Formula; Space group; Method; Result
Sr₂CaPt; Pnma, #62; r²SCAN; "free-carrier plasma frequency 2.21 eV; RMS Fermi velocity 3.35 ×10⁵ m/s; bulk resistivity × electron mean free path 36.0 ×10⁻¹⁶ Ω m²; ω_p,min 1.73 eV; Drude plasma energy (maximum over directions) 2.48 eV; best-axis ρλ 30.3 ×10⁻¹⁶ Ω m²"
KNiPuBr₆; P-31c, #163; r2SCAN+U; "K 3p electron count per atom (filled states) 6.0; K 3p-band center vs. VBM (occupied states) -12.82 eV; Ni 3d electron count per atom (filled states) 8.3; Ni 3d-band center vs. VBM (occupied states) -4.01 eV; Pu 6d electron count per atom (filled states) 1.8; Pu 5f electron count per atom (filled states) 5.2"
NaAg₂ScBr₆; R3, #146; r2SCAN+rVV10; "hull distance 30 meV/atom; E_coh per atom 3.34 eV/atom; volumetric mass density 4.65 g/cm³"
Tl₃MoCl₇; Cm, #8; r2SCAN+U+rVV10; "electron DOS effective mass 6.4 m_0; effective conduction band density of states (300 K) 4.1e+20 cm^-3; gap to the next-higher conduction band in the same spin channel 1.37 eV; valence-band hole effective mass 1.8 m_0; m_dh* 2.0 m_0; effective density of states for holes at room temperature 7e+19 cm^-3"
ZrIrP; P2₁/m, #11; r²SCAN; "ε″ (interband, 0.5 eV) 32; ε″ (interband, 0.75 eV) 26; ε″ (interband, 1 eV) 21; ε″ (interband, 1.25 eV) 18; ε″ (interband, 1.5 eV) 18; ε″ (interband, 2 eV) 24"
magnesium metasilicate; Pna2₁, #33; r²SCAN; "Si–O nearest-neighbor distance 1.59 Å; Mg–O nearest-neighbor distance 1.98 Å"
Bi2CuNbO6; P21/c; HSE06; "calculated minimum direct band gap 2.75 eV; calculated band gap with SOC 2.19 eV; calculated lowest direct energy gap with spin–orbit effects 2.19 eV"
Mg₂NiIr₃Sn₄; P-4m2, #115; r²SCAN; "unscreened free-electron (Drude) plasma energy 3.64 eV; unscreened plasma energy (minimum over polarisation directions) 3.09 eV; lowest-energy plasmon 15.24 eV; negative of the ratio of the real to the imaginary part of the permittivity at 633 nm 0.30; solar-weighted absorptance of an optically thick sample 40 %; daylight transmittance of a 10 nm film 27 %"